- Al diffusion along the coincidence interface of Cu(111) with Al-terminated wurtzite AlN(0001), surface cell ratio 13:9, misorientation 13.9°, ε1 = -2.2% and ε2 = -2.2% in AlN: RPBE (remark: the same calculation in r2SCAN missed its lab check; an idealized interface) migration barrier of the pair of substitutional Al and a vacancy on Cu sites (along [-101]) 0.65 eV, migration barrier of the pair of substitutional Al and a vacancy on Cu sites (along [1-21]) 0.65 eV